Calculated properties

r²SCAN gives the Cr-Pd-Bi compound CrPd9Bi2 (P4/mmm) a Cr 3d electron count per atom (filled states) of 4.8, an occupied Cr 3d band center relative to the Fermi level of -1.54 eV, a Pd 4d electron count per atom (filled states) of 9.4, an occupied Pd 4d band center relative to the Fermi level of -2.70 eV, a Bi 6s electron count per atom (filled states) of 1.7 and an occupied Bi 6s band center relative to the Fermi level of -11.29 eV.
r2SCAN+SOC predicts that C10H12FeN6O2PdS4 (P-1) has a magnetic anisotropy constant K of 0.28 MJ/m³ and a MAE of 0.76 meV per magnetic atom.